compound  symmetry  system  functional  remark  result
non-crystalline In-Zn oxide of metal composition In:Zn = 1:5  -  O atom (bonded to 4 Zn; 2.84 Å from the defect) at an O vacancy (charge +2; the missing O was bonded to 1 In and 3 Zn; nearest metals Zn at 2.4 Å, Zn at 2.5 Å, Zn at 2.7 Å, Zn at 3.1 Å and In at 3.1 Å)  HSE06 on r2SCAN geometries  such values missed their lab check; a learned potential made the glass; includes a lasting rearrangement of the glass  electric quadrupole coupling constant C_Q of the O-17 nucleus -2.77 MHz
trimolybdenum silicide  Pm-3n  Zr diffusion by exchange with a vacancy, at a Mo lattice site with a paired Mo vacancy, rich limits bounded by the pure elements or by spontaneously forming vacancies, no competing compounds included  r2SCAN  this method missed its lab check; diffusion in real samples may be far faster  activation energy of diffusion with equilibrium vacancies, Mo-rich 5.31 eV; activation energy of diffusion with equilibrium vacancies, Si-rich 4.87 eV
magnesium-doped zinc blende BeO, 50 at.% on the cation sublattice  -  no applied stress, one SQS realization with cell contents Be24Mg24O48  LDA  not checked against measurements  energy referenced to the wurtzite polymorph 68.8 meV per formula unit
zincblende zinc(II) sulfide  -  P-on-S substitution (PS), C1 geometry, q = +3  PBEsol at r2SCAN's lattice  the defect has a further local mode, which wasn't calculated; the cell may be too small  average P–S bond length (2 bonds of the defect P, 64-site supercell, single k-point) 2.187 angstrom
rutile germanium oxide  -  W-on-Ge substitution (WGe), charge state +1, 1 unpaired electron, free-carrier scattering neglected, defect concentration 1 × 10²⁰ cm⁻³  r2SCAN + T-matrix and Boltzmann transport  this method missed its lab check on dopants that give free carriers; the defect's scattering is probably a little low; leaves out scattering by the defect's spin or reorientation  lattice thermal conductivity perpendicular to the c axis at 300 K 33.4 W m-1 K-1; lattice thermal conductivity along the c axis at 300 K 54.3 W m-1 K-1
Y solute at the Σ11 (332)/[1-10] symmetrical tilt grain boundary of bcc Mo  -  solute coverage of one atom per 0.93 nm²  RPBE  only its sign in r2SCAN was checked against measurements  change in Griffith work of interfacial separation per solute atom (Rice-Wang, negative if embrittling), solute kept at the site where cleavage finds it -0.95 eV
α-cristobalite SiO2(101) at a single-silanol coverage of 4.9 groups/nm²  -  etch step (*O)ZrF3 + H2O(g) → *OH + ZrF3(OH)(g) (H2O breaking the last Zr-O back bond; once the site has reacted with 2 HF; Zr in place of the reacting Si atom; the site also has a dative bond to *OH), simulation cell of 1.63 nm²  HSE06-D3(BJ)//r2SCAN+rVV10 with a ωB97M-V cluster correction  r2SCAN+rVV10 missed its lab check on barriers; in some methods the barrier is that of a needless saddle; the saddle may be that of another motion  relative TS energy (separated reactants = 0) 0.71 eV; reverse barrier (from the adsorbed state) 1.59 eV; overall E_a (max. rise from any state to a later one, incl. desorption) 2.44 eV
H-terminated Si(110) (apart from the reaction site)  -  band of the Si-H stretch of SiH bonded to three Si (2 modes per cell) beside the reacting site before the step BH3(g) → BH2* + H* (at two bonded surface atoms (bare Si and bare Si)), in-plane cell area of 1.3 nm²  r2SCAN+rVV10  -  bond length averaged over the stretching bonds 1.496 angstrom; bond-projected interatomic force constant in Cartesian coordinates 15.7 eV/Å²
amorphous 2:3:1 indium-gallium-zinc oxide  -  O atom (bonded to 1 In and 2 Ga; 3.63 Å from the defect) at an O vacancy holding two H (charge +2; as one H on metal and a hydroxyl; the missing O was bonded to 1 In and 2 Ga; nearest metals Ga at 1.8 Å, In at 2.2 Å, Ga at 2.5 Å, Ga at 3.4 Å and Ga at 3.8 Å)  HSE06 on r2SCAN geometries  such values missed their lab check; a learned potential made the glass  electric quadrupole coupling constant C_Q of the O-17 nucleus 4.56 MHz
carbon  Fd-3m  complex formed by substitutional Sn and substitutional Mg (SnC–MgC), charge +2, spin 1, about C3v symmetry, nucleus: Mg with 9 C at 1.82 to 2.05 Å and 1 Sn at 2.25 Å, part of the defect, 3.73 Å from the atom with the most spin  HSE06  probably depends on the cell's size; the isotropic part lacks core polarization  isotropic hyperfine constant a(²⁵Mg) 1.68 MHz; axial component b of the ²⁵Mg hyperfine tensor (A_∥ = A_iso + 2b) 0.56 MHz
diffusion of the pair of substitutional Ge and a vacancy on Al sites along the coincidence interface of Al3Sc(111) with O-terminated α-quartz SiO2(0001)  -  coincidence-site match of 3:4 surface cells, θ = 30°, SiO2 strain 1.7%, 1.7%  RPBE  the same calculation in r2SCAN missed its lab check; an idealized interface; a lower structure may exist  energy of the defect at the boundary minus that of the same defect in bulk Al3Sc -2.17 eV
polar orthorhombic (Pca21) HfO2 with Sr on 6.25% of the cation sites and compensating vacancies on 3.12% of the O sites  -  +2% biaxial strain relative to the polar phase's (111) plane, lowest-energy orientation for this phase, one Hf30Sr2O62 SQS cell  HSE06 on r2SCAN+rVV10 geometries  not checked against measurements; the best-oriented polar phase is strongly distorted  calculated band-gap energy (counting any defect levels) 5.54 eV